[optB86b-vdW on r2SCAN geometries] vanadium aluminum carbide (P63/mmc), Mn_i migration: magnetic moment of Mn in the lowest-energy state = 0.92 μ_B
[r2SCAN + one-dimensional multiphonon theory with HSE06 coupling] rutile (titanium dioxide), point defect Ru_Ti, net spin 3 μB at charge +1 and 2 μB at charge 0, in a metastable form at charge +1 (remark: the carrier changes its orbital on the way; depends on the cell's size; the host also self-traps holes; other routes probably dominate; such values missed their lab check badly, and real capture can be far faster): hole capture cross-section σp at 300 K via direct multiphonon emission, defect charge q = 0 before capture = 8.1e-20 cm²